DFT results

When Lu8Hf3Se18 (space group #12) is calculated with r²SCAN+D4, the net moment is 0.0 μB/atom.

We ran r²SCAN+rVV10 on NaTa25Te6Se4 (space group P4) and found that its net moment is 0.0 μB/atom.

When siegenite (Ni2CoS4) is calculated with DFT-r2SCAN, the net moment is 0.1 μB/atom.

When Ag3Bi4O12 (space group #204) is calculated with DFT-r2SCAN, the net moment is 0.0 μB/atom.